Simulation summary

LAK on r2SCAN geometries predicts that an O atom (bonded to 1 In, 1 Ga and 2 Zn; 2.86 Å from the defect) at an O vacancy holding two H (charge 0; as two H on metals; the missing O was bonded to 3 In and 1 Zn; nearest metals In at 2.1 Å, In at 2.3 Å, Zn at 2.3 Å, In at 2.4 Å and Zn at 2.9 Å) in a-InGaZnO4 (remark: such values missed their lab check; a learned potential made the glass; includes a lasting rearrangement of the glass) has a quadrupole coupling C_Q of ¹⁷O of 3.56 MHz.